| compound | case | method | interatomic distance r(Si-O) for the bond to the departing group [Å] | absolute value of the imaginary frequency [cm^-1] | length of the partially formed Si-F bond [Å] | forming bond–leaving group bond angle [deg] |
|---|---|---|---|---|---|---|
| first activated complex in the rupture of the Si-O bond of the SiO2 model cluster Si(OH)F2-OSiH3 by the F⁻ anion in aqueous medium | 6 further explicit waters, etchant at 1 mol/L, associative path; at this point: Si-F forms | B3LYP-D4/C-PCM | 1.614 | 111 | 2.352 | 81 |